Computed values

## Ag2 Cd1 Si1 Te4 [I4̄2m, no. 121]
HSE06+D3 results
formation energy: -0.17 eV per atom

## zinc tin nitride [Pmc2₁, no. 26]
DFT-HSE06 results
formation energy: 0.02 eV per atom

## Ru2 Ta3 [C2/m, no. 12]
DFT-r2SCAN results
formation energy: -0.35 eV per atom

## Br2 In1 Na1 [I4₁/amd, no. 141]
HSE06+D3 results
formation energy: -1.16 eV per atom